First-principles data

compound & symmetry & case & functional & remark & result \\
\hline
D03 Cu₃Al & - & -1% uniaxial strain along [001] & mBEEF & doubtful: the k-mesh, or the interpolation on it, may be too coarse & E(ε) − E(0) 0.127 meV atom⁻¹; σ_uniaxial (tensile > 0) 0.003 GPa \\
CdZn₄Te₅ & P3m1 & +2% biaxial strain in the (0001) plane, other dimensions held & bond-order (force field) & - & E(ε) − E(0) 7.184 meV atom⁻¹; mean in-plane stress σ∥ (positive = tensile) 1.901 GPa \\
rock-salt TiN & Fm-3m & +2.4% biaxial strain in the (111) plane, other dimensions held & MEAM (force field) & - & E(ε) − E(0) 20.72 meV atom⁻¹; mean in-plane stress σ∥ (positive = tensile) 13.66 GPa \\
SnPbGe₃Si₃ & Pm & +1.6% biaxial strain in the (001) plane, other dimensions held & PBEsol & - & E(ε) − E(0) 5.536 meV atom⁻¹; mean in-plane stress σ∥ (positive = tensile) 2.109 GPa \\
Rb₂PbCd₂Se₄ & C2/m & +3% uniaxial strain along [010] & r2SCAN & - & E(ε) − E(0) 3.694 meV atom⁻¹; σ_uniaxial (tensile > 0) 1.242 GPa \\
ThTlInF₆ & P6̄ & +3% biaxial strain in the (0001) plane, other dimensions held & r2SCAN & - & E(ε) − E(0) 10.07 meV atom⁻¹; mean in-plane stress σ∥ (positive = tensile) 2.853 GPa \\
AuGaTe₂ & I4̄2d & +1.2% uniaxial strain along [110] & LDA & - & E(ε) − E(0) 0.792 meV atom⁻¹; σ_uniaxial (tensile > 0) 0.759 GPa \\
Al₂TeSe₄ & I4/m & +2% biaxial strain in the (001) plane, other dimensions held & r2SCAN & - & E(ε) − E(0) 2.237 meV atom⁻¹; mean in-plane stress σ∥ (positive = tensile) 0.680 GPa \\